First-principles data

With DFT-r2SCAN, we obtain for cubic La<sub>3</sub>AlBr<sub>3</sub> (Pm-3m, No. 221) a net magnetic moment of 0.0 μB per atom.

Calculations on orthorhombic Zr<sub>3</sub>Co<sub>3</sub>Tl (Cmcm, No. 63) with DFT-PBEsol yield a net magnetic moment of 0.0 μB per atom.

Calculations on orthorhombic Ti<sub>3</sub>Mo<sub>13</sub> (Amm2, No. 38) with r²SCAN+rVV10 yield a net magnetic moment of 0.0 μB per atom.

With r²SCAN+rVV10, we obtain for monoclinic Ag<sub>2</sub>AsS<sub>2</sub> (Pc, No. 7) a net magnetic moment of 0.0 μB per atom.

With DFT-r2SCAN, we obtain for TlFe2Cl6 (C2/c) a net magnetic moment of 0.0 μB per atom.

With HSEsol, we obtain for orthorhombic GeAs<sub>4</sub>O<sub>12</sub> (Pbcn, No. 60) a net magnetic moment of 0.0 μB per atom.

With DFT-r2SCAN, we obtain for tetragonal Ti<sub>5</sub>Tc<sub>3</sub> (P4/mmm, No. 123) (remark: the magnetic order is undecided) a net magnetic moment of 0.3 μB per atom.

With DFT-r2SCAN, we obtain for rhombohedral Y<sub>2</sub>Hf<sub>2</sub>N<sub>3</sub> (R-3m, No. 166) (remark: the magnetic order is undecided) a net magnetic moment of 0.1 μB per atom.